bare (100)-oriented Si surface reconstructed into a p(2×2) pattern of tilted dimers, SiCl4 adsorbed, 1.18 nm² periodic slab model | transition-state theory on optB88-vdW//r2SCAN+rVV10 (remark: not checked against measurements) | k<sub>B</sub> T² d ln k<sub>des</sub>/dT for molecular desorption at 250 °C: 0.43 eV | common logarithm of k<sub>des</sub> in s⁻¹ for the molecularly adsorbed species leaving intact at 150 °C: 10.4 | common logarithm of k<sub>des</sub> in s⁻¹ for the molecularly adsorbed species leaving intact at 250 °C: 11.4 | common logarithm of k<sub>des</sub> in s⁻¹ for the molecularly adsorbed species leaving intact at 350 °C: 12.1 | common logarithm of k<sub>des</sub> in s⁻¹ for the molecularly adsorbed species leaving intact at 450 °C: 12.5
amorphous InGaZnO4 of low density (5.53 g/cm³), O atom (bonded to 2 Ga and 1 Zn at 1.80 to 2.00 Å), defect-free, quenched sample 2 | r2SCAN (remark: such values missed their lab check; a learned potential made the glass) | NQCC C_Q for ¹⁷O: -4.08 MHz | EFG tensor asymmetry: 0.83
Sc-doped, O-deficient tetragonal Hf<sub>0.5</sub>Zr<sub>0.5</sub>O<sub>2</sub> (P42/nmc) with Sc on 6.25% of cation sites and compensating vacancies on 1.56% of O sites, film constrained in plane to the (001) net of the polar phase, biaxially strained by 0%, own lowest-energy orientation, alloy modeled by one Hf<sub>15</sub>Zr<sub>15</sub>Sc<sub>2</sub>O<sub>63</sub> SQS | r2SCAN+rVV10 | average Born effective charge of Sc: 3.95 e | average Born effective charge of Hf: 5.26 e | average Born effective charge of Zr: 5.37 e | average Born effective charge of O: -2.65 e
the reaction Ti(CH3CH(CH3)O)3(NH3)* → Ti(CH3CH(CH3)O)3(NH2)* + H* on N/Ti-terminated TiN(100) | harmonic transition-state theory on rev-vdW-DF2 (remark: this method missed its lab check on barriers) | log10 k<sub>f</sub>(200 °C) in s⁻¹: 7.2 | log10 k<sub>f</sub>(300 °C) in s⁻¹: 8.0 | log10 k<sub>f</sub>(400 °C) in s⁻¹: 8.7 | log10 of the backward rate constant in site⁻¹ s⁻¹ at 300 °C and unit coverages: 1.4
gaseous SnO, name: tin monoxide | B2GP-PLYP-D3(BJ)//ωB97X-D3(BJ) (remark: not checked against measurements) | vertical ionization potential: 10.18 eV | adiabatic IE: 9.78 eV | vertical electron affinity EA_v: 0.45 eV | EA_adiab: 0.56 eV | vertical detachment energy of the anion: 0.54 eV
CpH* on Al<sub>3</sub>Sc(111) (Al/Sc termination) | rev-vdW-DF2 (remark: this method missed its lab check on binding energies) | harmonic ΔG<sub>ads</sub> at 200 °C, 10 Pa: 0.11 eV | harmonic ΔG<sub>ads</sub> at 300 °C, 10 Pa: 0.38 eV | harmonic ΔG<sub>ads</sub> at 400 °C, 10 Pa: 0.65 eV
monoclinic hafnia in P2<sub>1</sub>/c, monoclinic, N<sub>O</sub> center, O site with CN = 3, net defect charge -1 e | PBEsol | minimum principal value of the onsite force-constant tensor Φ<sub>ii</sub> of the nitrogen atom: 4.8 eV/Å² | middle eigenvalue of the on-site force-constant matrix of N: 19.6 eV/Å² | on-site spring constant k<sub>max</sub> of nitrogen in the direction of greatest stiffness: 36.4 eV/Å²
Ta_Al defect 2.1 Å beneath the Al/Ni-terminated (110) surface of NiAl | rev-vdW-DF2 (remark: this method missed its lab check on pure metals) | energy to replace one aluminum atom with tantalum using the elemental solids as reservoirs: 1.02 eV | impurity segregation energy, E(this site) − E(same site type 4.2 Å deep): -0.32 eV
bare ruthenium(0001), reaction [C4H9S]* + Ru(dmbd)(CO)3 → [C4H9S]Ru(dmbd)(CO)2* + CO (Ru(dmbd)(CO)3 = tricarbonyl(2,3-dimethylbutadiene)ruthenium) at a full inhibitor layer of butanethiol (bound by BuSH → C4H9S* + ½ H2; 5.7 per nm²), surface cell area 1.57 nm², p = 10 Pa | transition-state theory on rev-vdW-DF2//r2SCAN+rVV10 (remark: not checked against measurements; from a constrained structure, not a true saddle; the final products' energy is unknown; with estimated vibrations) | log₁₀ of the net reaction rate per surface site (s⁻¹) at 150 °C, side reactions ignored: -79.0 | log₁₀ of the net reaction rate per surface site (s⁻¹) at 250 °C, side reactions ignored: -64.4 | log₁₀ of the net reaction rate per surface site (s⁻¹) at 350 °C, side reactions ignored: -54.5
Mo in Im-3m, free-standing 0.63 nm thick (100) film, 4 atomic layers, with 10.1 Cl atoms/nm² adsorbed in an ordered layer on the top face, 300 K, current along [001] | RPBE on rescaled r2SCAN geometries (remark: not checked against measurements; the adsorbed atoms are so close that they probably repel and overlap) | ballistic conductance per unit width: 4.87 G₀/nm | conductance per unit cross-section in the ballistic limit: 0.594 ×10¹⁵ S/m² | ballistic G/A as a fraction of the bulk value: 0.477 | σ/σ<sub>bulk</sub> in the constant relaxation time approximation with τ = τ<sub>bulk</sub>: 0.276
non-crystalline In-Ga oxide of metal composition In:Ga = 1:2, Ga atom (neighbours O at 1.82, 1.94 and 1.98 Å; nearest metal Ga at 2.89 Å; 1.78 Å from the defect) with the most spin in its sphere at an O vacancy (charge +1; the missing O was bonded to 3 Ga; nearest metals Ga at 1.8 Å, Ga at 2.3 Å, Ga at 2.7 Å, Ga at 2.9 Å and Ga at 3.0 Å) | HSE06 on r2SCAN geometries (remark: not checked against measurements; a learned potential made the glass; it may ionize in a larger cell; this method's Ga and In couplings were 30 to 70% too small in two measured radicals; the isotropic part lacks core polarization; this form is never the stable one in HSE06) | isotropic hyperfine parameter for ⁶⁹Ga: 3324 MHz | principal ⁶⁹Ga hyperfine coupling constant of smallest magnitude: 3253 MHz | ⁶⁹Ga hyperfine tensor eigenvalue of second-largest magnitude: 3255 MHz | gallium-69 principal hyperfine parameter A of largest magnitude: 3465 MHz
B2 TiFe, crystal structure from r2SCAN | HSE06 + Boltzmann transport with a constant mean free path (remark: not checked against measurements) | three-axis-averaged transverse orbital Δρ/ρ(0) at Bℓ = 100 T nm (ℓ the mean free path): 0.55 % | three-axis-averaged transverse orbital Δρ/ρ(0) at Bℓ = 1000 T nm (ℓ the mean free path): 47 % | orbital Δρ/ρ (B ∥ I, three-axis average, Bℓ = 100 T nm): 0.023 % | orbital Δρ/ρ (B ∥ I, three-axis average, Bℓ = 1000 T nm): 0.38 %
reaction Ir(MeCp)(chd)* → Ir(cyclo[C(CH2)CHCHCHCH])(chd)* + H* on Ir(111) precovered with 7.4 O per nm², 1.61 nm² cell, chd: 1,3-cyclohexadiene | optB88-vdW//rev-vdW-DF2 (remark: the same calculation in rev-vdW-DF2 missed its lab check on clean surfaces' barriers; an adsorbed state may be short-lived; the barrier may be too high, as the path starts above the reactants' lowest state) | forward activation barrier from the adsorbed reactant: 1.26 eV
aqueous cleavage of the B-N bond of B(OH)2-NHBH2 (a cluster model of boron nitride) by OH⁻, explicit solvation by 3 further H2O, 1 mol dm⁻³ etchant, by an associative mechanism | ωB97M-V/SMD//B3LYP-D4 (remark: this method missed its lab check) | gas-phase electronic contribution to ΔG‡ at 25 °C: 130.8 kJ/mol | continuum solvation component of the Gibbs free energy barrier at 25 °C: -36.6 kJ/mol | vibrational zero-point term in the activation Gibbs energy at T = 25 °C: -14.6 kJ/mol | thermal enthalpy contribution to the Gibbs free energy of activation at 25 °C: -1.7 kJ/mol | −TΔS‡ at 25 °C: 4.2 kJ/mol
hydrogen interstitial (H_i) in the vicinity of the monolayer WS<sub>2</sub>/a-HfO<sub>2</sub> interface, 0.4 Å into the monolayer WS2 from interface 2, bonded to 1 O at charge +1, bonded to 1 Hf at charge -1 | HSE06+D3(BJ) (remark: one site in one model; one charge is only metastable; this method missed its lab check) | Fermi level at the +1/0 charge-state crossover, relative to the monolayer WS<sub>2</sub> VBM: 4.27 eV | transition level below conduction band of monolayer WS2 (+1/0): -2.20 eV | E(+1/0) − E<sub>V</sub>, with E<sub>V</sub> of amorphous HfO<sub>2</sub>: 5.62 eV | E<sub>C</sub> − E<sub>t</sub> (+1/0, a-HfO<sub>2</sub>): -0.07 eV | Fermi level at the +1/-1 charge-state crossover, relative to the monolayer WS<sub>2</sub> VBM: 2.60 eV | transition level below conduction band of monolayer WS2 (+1/-1): -0.53 eV
gaseous disilazane, N atom (bonded to H and 2 Si), isolated molecule | r2SCAN on r2SCAN+rVV10 geometries | Bader charge on N in the ground state: -1.97 e | Q<sub>Bader</sub> of N (final state, incl. core-hole charge): -1.54 e